DFT results

1. Mn2Zr2CGe2 [I4/mmm], (100) slab, 3.8 Å film: PBEsol surface energy 2.10 J/m²
2. Zr4Ta2C5 [C2/m], (010) slab, 9.7 Å film: HSE06 theoretical band gap 0.00 eV
3. MgSc3Ni8 [Cm], Pd-for-Ni substitution (site 1 of 4), 1 in 24: PBEsol substitution energy -0.30 eV
4. LaSF [P6_3/mmc], neutral F vacancy, 24-atom cell: WC (remark: doubtful) net spin moment of the cell 0.408 μB, largest spin moment on one atom 0.095 μB
5. PtPd6Au [P4/mmm], neutral Pd vacancy (next to 4 Au and 8 Pd), 32-atom cell: mBEEF density of states within about 0.4 eV of the Fermi level 1.425 states/eV per atom
6. La3InSn3 [P-1]: LDA density of states within about 0.4 eV of the Fermi level 0.679 states/eV per atom
7. GaPt3Ag12 [Im-3m]: r2SCAN energy of formation -0.02 eV per atom
8. InAl5P3Sb3 [P3m1], neutral P-on-Al antisite (site 4 of 5), 48-atom cell, from the pure elements: SCAN (remark: doubtful: it includes the strain energy of another functional's geometry) defect formation energy 2.13 eV
9. MnNiCu2 [I4/mmm]: HSE06 theoretical band gap 0.00 eV
10. Sc3InAl2N6 [C2/m], neutral Sc vacancy (site 2 of 2), 36-atom cell: HSE06 theoretical widest gap near the Fermi level 1.530 eV, theoretical gap between filled and empty levels 0.000 eV, net spin moment of the cell 3 μB, largest spin moment on one atom 0.544 μB
11. LaZn2GaAl [Imm2], (010) slab, 10.5 Å film: HSE06 density of states within about 0.2 eV of the Fermi level 0.454 states/eV per atom
12. HfZrMoN3 [P-6m2], neutral Mo vacancy, 48-atom cell: MS-B86bl density of states within about 0.4 eV of the Fermi level 0.474 states/eV per atom
13. ZrTaV2Ge2 [P4mm]: r2SCAN lattice constant a 3.643 Å, lattice constant c 7.207 Å
14. Nb5Mo4 [I4/mmm], (110) slab, 20.4 Å film: SevenNet-l3i5 (machine-learned potential) surface energy 2.18 J/m²
15. Rb2AgVSe4 [Fddd]: r2SCAN theoretical widest gap near the Fermi level 1.273 eV, theoretical gap between filled and empty levels 1.273 eV
16. ScGeSbTe4 [P1], neutral Te vacancy (next to 1 Ge, 1 Sb and 2 Sc), 28-atom cell, from the pure elements: HSE06 (remark: doubtful: it includes the strain energy of another functional's geometry) defect formation energy 1.47 eV
17. CaPd2In7 [I4/mmm], neutral Pd vacancy, 30-atom cell: r2SCAN mean outward shift of the defect site's first shell of neighbours -0.069 Å, largest shift of a host atom 0.124 Å
18. CsCl-type IrAl, Sb-for-Al substitution, 1 in 16: r2SCAN+D3(BJ)-ATM density of states within about 0.4 eV of the Fermi level 0.522 states/eV per atom
19. Mg2AgInTe4 [I-42m], Pb-for-In substitution, 1 in 5: DD-PBE0 theoretical widest gap near the Fermi level 0.837 eV, net spin moment of the cell 1 μB, largest spin moment on one atom 0.139 μB
20. Fe2Si [P-3m1], Sb-for-Si substitution, 1 in 12: SevenNet-0 (machine-learned potential) substitution energy 2.17 eV
21. HfTi4C2N3 [R3m], neutral Ti vacancy (site 4 of 4), 40-atom cell: r2SCAN mean outward shift of the defect site's first shell of neighbours 0.084 Å, largest shift of a host atom 0.105 Å
22. YSc4In3N8 [P2/m], Lu-for-Sc substitution (site 2 of 2), 1 in 12: optB88-vdW (remark: doubtful: it includes the strain energy of another functional's geometry) substitution energy 0.22 eV
23. Fe3Ir [Pmmn], (100) slab, 6.0 Å film: HSE06 spin polarisation near the Fermi level -32.44 %, largest spin moment on one atom 3.300 μB
24. Ag2In2GeO6 [C2/m]: mBEEF mean electron mass 0.38 electron masses
25. NbAu4 [I4/mmm], (001) slab, 10.2 Å film: rev-vdW-DF2 theoretical band gap 0.00 eV
26. CoPdNi2 [I-4m2], (100) slab, 7.1 Å film: HSE06 (remark: doubtful: the cells may be in different spin or electronic states, so their differences needn't come from the stated change) density of states within about 0.2 eV of the Fermi level 0.257 states/eV per atom, spin polarisation near the Fermi level -28.40 %, largest spin moment on one atom 2.350 μB
27. ScGe2Sb3Te8 [Cm], sheet, 1 layer: HSE12 (remark: doubtful) ionization potential 4.72 eV
28. FePt2Ni [P4/mmm], Cd-for-Ni substitution, 1 in 8: PBEsol substitution energy 0.54 eV
29. orthorhombic FeSi2, Nb-for-Fe substitution (site 2 of 2), 1 in 16: r2SCAN lattice constant a 9.882 Å, lattice constant b 7.773 Å, lattice constant c 7.798 Å, mean distance from the doped site to its 8 nearest neighbours 2.549 Å, change in volume per atom 2.136 %
30. Y4CSb2 [Fmmm]: r2SCAN density of states within about 0.4 eV of the Fermi level 0.691 states/eV per atom
31. Co6PdPtNi [Cm]: PET-OMat-S (machine-learned potential) volume 12.0 Å³ per atom
32. Pd7CuP2 [Fmmm], Au-for-Pd substitution (12-fold site), 1 in 21: r2SCAN+rVV10 (remark: doubtful: it includes the strain energy of another functional's geometry) substitution energy 0.04 eV